DFT results

Fe4Co2Pt5Ni5 (space group Amm2, no. 38), Pd atom occupying a Pt lattice site (next to 2 Co, 4 Fe, 2 Ni and 4 Pt), substitution level 1/10 by r²SCAN => density of states N(E) averaged over approximately E_F ± 0.4 eV 0.560 states/eV per atom, spin polarization near the Fermi level -43.70 %, M_tot per cell 43.75 Bohr magnetons, maximum site-projected spin moment 3.338 Bohr magnetons
Cs2NaVF6 (space group R-3m, no. 166) by r2SCAN+rVV10 => maximum site-projected spin moment 1.666 Bohr magnetons
Cu3NiTe4 (space group P-43m, no. 215), Se atom occupying a Te lattice site, substitution level 1/16 by r2SCAN+SOC (remark: doubtful: it includes the strain energy of another functional's geometry) => ΔE_sub -0.26 eV
NaRhF6 (space group Fm-3m, no. 225) by SevenNet-l3i5 (machine-learned potential) (remark: without LO-TO splitting) => highest Γ-point phonon frequency 620 cm⁻¹
NiAs-type BaO(10-10) (space group P6_3/mmc, no. 194), film thickness 13.0 Å by mBEEF => ionization potential (IP) 1.99 eV; vs experimental value: BaO (Fm-3m): ionisation energy = 5 eV (photoemission threshold)
ZrSnTe4 (space group P2/m, no. 10), sheet, 1L by LDA => E_f -0.38 eV atom⁻¹
Ba2Pd6AlSb(11-20) (space group R-3m, no. 166), film thickness 10.3 Å by r2SCAN+SOC (remark: doubtful: the cell's symmetry or starting geometry may have kept it from a lower structure) => work function Φ 3.94 eV
Ni3In2Bi (space group P-6m2, no. 187), neutral Ni-on-Bi antisite defect, 36-atom simulation cell, with respect to the elemental phases by PBEsol => E_f 0.76 eV
YZrBi(100) (space group P4/nmm, no. 129), film thickness 8.6 Å by PBEsol => density of states N(E) averaged over approximately E_F ± 0.2 eV 1.261 states/eV per atom
Ca2PbSnO6 (space group P21/c), (010) surface, 5.8 Å film by r2SCAN+rVV10 => ionization potential (IP) 6.00 eV
Fe10Si, (100) film, about 10 Å thick, with Ru for the outermost Fe by optPBE-vdW => work function Φ 4.50 eV
WMoPt2 (space group P4/mmm, no. 123), neutral Pt monovacancy, 32-atom simulation cell by r²SCAN (remark: doubtful: the average over energy may be far from the value at the Fermi level itself, and can even change the other way) => density of states N(E) averaged over approximately E_F ± 0.4 eV 0.698 states/eV per atom